DFT results

Si0.5Ge0.5(100)-(2×1), with one H on each dimer atom, then modified (H replaced by F: 4.9 per nm²), recoil ejection of SiF2 from the surface, kick along the outward normal to the group SiF2 as a whole, which has 2 Si-Si bonds to the surface and whose Si lies 3.01 Å below the highest atom, 1.22 nm² cell at 0 K, one trajectory after a recoil of 5.502 eV | r2SCAN molecular dynamics | greatest force pulling the SiF2 back: 3.50 eV/Å | rise of the SiF2 at the greatest force: 0.98 Å | angle of its flight from the normal (as the SiF2 comes clear): 12 degrees | kinetic energy of its lateral motion (as the SiF2 comes clear): 0.01 eV | kinetic energy of its rotation and vibration (as the SiF2 comes clear): 0.21 eV | kinetic energy of the slab (as the SiF2 comes clear): 0.97 eV